- Si dangling bond (backed by one Ge, one O and one Si) with added O near the interface of HfO2/SiO2 on Si0.75Ge0.25(001) strained to Si, 0.6 Å into the Si0.75Ge0.25 from interface 1, the upper (001) face of Si0.75Ge0.25 against SiO2: HISS (remark: one site in one model; the site was built around H, so may be tight; a lower structure may be missing; the passivant also bonds to other atoms; not checked against measurements) binding energy (positive if bound) relative to a free O atom (charge -1 before and after) 6.86 eV, binding energy (positive if bound) relative to a free O atom (Fermi level at mid-gap of Si0.75Ge0.25) 6.00 eV, binding energy (positive if bound) relative to a free O atom (Fermi level at the CBM of Si0.75Ge0.25) 6.59 eV
- a Si dangling bond (backed by three N) with added O near the interface of SiO2 on Si3N4, 2.0 Å into the amorphous Si3N4 from interface 1: DFT-r2SCAN (remark: one site in one model; the site was built around H, so may be tight; a lower structure may be missing; the defect moves or rebonds away from this site; not checked against measurements) binding energy (positive if bound) relative to a free O atom (charge 0 before and after) 5.82 eV, binding energy (positive if bound) relative to a free O atom (charge -1 before and after) 7.53 eV, binding energy (positive if bound) relative to a free O atom (Fermi level at the VBM of amorphous Si3N4) 5.40 eV, binding energy (positive if bound) relative to a free O atom (Fermi level at mid-gap of amorphous Si3N4) 7.10 eV, binding energy (positive if bound) relative to a free O atom (Fermi level at the CBM of amorphous Si3N4) 7.53 eV
- a Si dangling bond (backed by three O) with added O near the interface of SiO2 on the polar faces of 4H-SiC, 4.6 Å into the amorphous SiO2 from interface 1, the Si face, (0001), of 4H-SiC against SiO2: HISS (remark: one site in one model; the site was built around H, so may be tight; a lower structure may be missing; not checked against measurements) binding energy (positive if bound) relative to a free O atom (charge 0 before and after) 5.03 eV, binding energy (positive if bound) relative to a free O atom (Fermi level at the VBM of 4H-SiC) 2.62 eV